Computed values

[rVV10] Se6VZr2 [R-3]: cell volume per atom = 24.2 Å3/atom
[GGA-PBEsol] (110) Au5Cu surface [P4/mmm], 4.0 Å film: E_vac − E_F = 5.36 eV
[MVS] ordered Hf0.5Ti0.5C [Pmmn]: DOS within ~0.2 eV of E_F = 0.120 states/eV per atom
[r²SCAN] BaNiO2 [Cmcm], In_Ni, 1 in 8: cell length a = 5.807 angstrom, cell length b = 9.303 angstrom, c-axis length = 4.779 angstrom, doped-site bond distance d_avg, averaged over the 4 nearest neighbours = 2.123 angstrom, ΔV/V (per-atom volumes) = 2.901 %